Computed values

PBE run on Bi₂Cr₂FeTi₂ [I4/m, no. 87] finished: volume per atom = 18 Å³/atom
MACE-MPA-0 (machine-learned potential) run on ordered Ge₀.₂₅Sn₀.₇₅S₁.₇₅Se₀.₂₅ [R3m, no. 160] finished: frequency of the lowest Γ-point optical mode (negative values denote imaginary frequencies) = 62.22 cm^-1
TM run on AlNi₅Re [P4/mmm, no. 123] finished: theoretical Eg = 0.0 eV
HSE06 run on GeHf₃Si₂Ta₃ [P6̄2m, no. 189] finished: electronic density of states near the Fermi level (within about 0.2 eV) = 0.732 states/eV per atom
HSE06 run on HgPb₃S₅Sn [R3m, no. 160] finished: theoretical Eg = 0.7 eV
mBEEF run on RhSr₂Zn [P2₁/m, no. 11] finished: theoretical Eg = 0.0 eV
AM05 run on Al₂CaTe₄ [I422, no. 97], biaxially strained by +2% in the (110) plane finished: theoretical lowest direct band-gap energy E_dir = 1.474 eV
MS0 run on CGe₂Si [R3̄m, no. 166], under 0.5 GPa pressure finished: electronic density of states near the Fermi level (within about 0.2 eV) = 0.158 states/eV per atom
PET-OMat-S (machine-learned potential) run on Au₈In [I4/mmm, no. 139], uniaxial strain ε = -1.5% along [110] finished: volume per atom = 18 Å³/atom
MS-PBEl run on ordered Hf₀.₅Ti₂.₅C₂ [P3m1, no. 156] (remark: doubtful: it includes the strain energy of another functional's geometry) finished: ΔEf = -0.7 eV atom⁻¹
SevenNet-l3i5 (machine-learned potential) run on ScAgCd2 [Fm-3m] finished: frequency of the lowest Γ-point optical mode (negative values denote imaginary frequencies) = 88.35 cm^-1
PBEsol run on ordered K₀.₅Rb₂.₅AgBr₂ [C2/m, no. 12], uniaxial strain ε = -1.5% along [100] finished: electron effective mass m* = 0.67 mₑ
PBEsol+U run on LiLu2FeO6 [R-3], spins parallel finished: theoretical Eg = 1.3 eV
vdW-DF2 run on ordered Hf₀.₂₅Zr₀.₇₅N [C2/m, no. 12] finished: volume per atom = 13 Å³/atom
r2SCAN run on Ba₃C₃N₃Rh [P6₃/m, no. 176], uniaxial strain ε = +1.6% along [112̄0] finished: mean transverse normal strain = -0.476 %
r2SCAN run on Ca₃GaIn₂Mg₃ [P6̄2m, no. 189] finished: volume per atom = 26 Å³/atom